DFT results

compound, space group, system, functional, remark, formation energy with Fermi level in mid gap [eV]
tetragonal Ba3In2O6, I4/mmm, "potassium incorporated on the barium sublattice, site 4e at 0 0 0.18, in the growth that favours it most", r²SCAN with HSE06 band edges, further charges may be stable, 0.87
orthorhombic Rb2Hg3S4, Ibam, "fluorine incorporated on the sulfur sublattice, in the growth that favours it most", r²SCAN+rVV10 with HSE06 band edges, -, 1.23
MgSeO4, Pnma, "Mg vacancy, in equilibrium with the phases into which the crystal would decompose", r²SCAN with HSE06 band edges, -, 2.40
rhombohedral Cd4ZnTe5, R3m, "fluorine incorporated on the tellurium sublattice, site 3a at 0 0 0.15, in the growth that favours it most", r²SCAN+rVV10 with HSE06 band edges, -, 1.33
tetragonal Zr3SiO8, I-42m, "zirconium vacancy, site 4d at 0 0.5 0.25, in the growth that favours it most", r²SCAN with HSE06 band edges, further charges may be stable, 2.61
orthorhombic NbSbO4, Pna2_1, "hydrogen interstitial, in the growth that favours it most", r²SCAN with HSE06 band edges, -, 0.39
rhombohedral LaOF, -, "hydrogen interstitial, in the growth that favours it most", r²SCAN with HSE06 band edges, -, 1.26
triclinic Na4PbO4, P-1, "hydrogen interstitial, in the growth that favours it most", r²SCAN with HSE06 band edges, -, 0.17